Computed values

Calculations on Rb2Al2AsP (P2/m) (1:1 superlattice) with r2SCAN yield a formation energy of -0.57 eV per atom. With PET-OMAD-S (machine-learned potential), we obtain for MoWB (P4/mbm) (1:1 superlattice) a formation energy of -0.33 eV per atom. Calculations on Hf2Fe2Ir2AlGa (P-4m2) (2 + 2 superlattice) with r2SCAN yield a formation energy of -0.67 eV per atom. Calculations on MgMnSe2 (P4/nmm) (2:2 superlattice) with PET-OMat-S (machine-learned potential) (remark: not the ground state) yield a formation energy of -0.80 eV per atom. With mBEEF, we obtain for Pd4NiCu3 (P4/mmm) (remark: doubtful: it includes the strain energy of another functional's geometry) a formation energy of -0.09 eV per atom. Calculations on chalcopyrite AgGaS2 (I-42d) with PET-OMAD-S+D3(BJ) (machine-learned potential) yield a formation energy of -0.57 eV per atom. In the lab, it shows a formation enthalpy of -302.8 kJ/mol (298 K, EMF). Calculations on SrCaNb2O6 (P4/mmm) (2 + 2 superlattice) with r2SCAN yield a formation energy of -3.03 eV per atom. Calculations on YFeC2 (Cc) with SevenNet-0 (machine-learned potential) yield a formation energy of -0.36 eV per atom. With SCAN, we obtain for Y2CSe (R3m) (remark: doubtful: it includes the strain energy of another functional's geometry) a formation energy of -1.36 eV per atom. With PBEsol, we obtain for MgCdTeSe (Cm) (2:2 superlattice) a formation energy of -0.68 eV per atom. Calculations on FeNi2W (P4/mmm) with PET-OMat-S (machine-learned potential) yield a formation energy of 0.00 eV per atom. With PBEsol, we obtain for Nb4Cr2IrRh (P4/mmm) (1:1 superlattice) a formation energy of -0.20 eV per atom. With PET-OMat-S (machine-learned potential), we obtain for BaSrNi2Zn2Ge4 (C222) a formation energy of -0.38 eV per atom. Calculations on RuIrNi4Al2C (P4mm) (1:1 superlattice) with SCAN+rVV10 yield a formation energy of -0.37 eV per atom. With PBEsol, we obtain for Ti4Ga2GeC (P-6m2) (2:2 superlattice) a formation energy of -0.59 eV per atom. With SevenNet-l3i5 (machine-learned potential), we obtain for hexagonal PdTe a formation energy of -0.37 eV per atom. Measurements on PdTe (P63/mmc) find a formation enthalpy of -37.7 kJ/mol (kotulskite, 298.15 K). Calculations on Sr4CuAuBi2 (P4/nmm) (2:2 superlattice) with PBEsol+D3(BJ) (remark: doubtful: it includes the strain energy of another functional's geometry) yield a formation energy of -0.68 eV per atom. With mBEEF, we obtain for Ta2Zn3Pt3 (Pmm2) (1:1 superlattice) (remark: doubtful: it includes the strain energy of another functional's geometry) a formation energy of -0.37 eV per atom. With PBEsol, we obtain for NbMo2Ru3 (P-6m2) a formation energy of 0.06 eV per atom. With PBEsol, we obtain for MgY3C (Pm-3m) a formation energy of -0.23 eV per atom. With PET-OMat-S (machine-learned potential), we obtain for ScTe (P6_3/mmc) a formation energy of -1.15 eV per atom. Calculations on Ta4Al3Si3 (P2/m) (1:1 superlattice) with AM05 (remark: doubtful: it includes the strain energy of another functional's geometry) yield a formation energy of -0.32 eV per atom. With r2SCAN+SOC, we obtain for Sc3BiSbTe (P2/m) (1:1 superlattice) (remark: doubtful: it includes the strain energy of another functional's geometry) a formation energy of -1.11 eV per atom. Calculations on HfNbPt2Ge2 (Pmn21) with r2SCAN yield a formation energy of -0.78 eV per atom.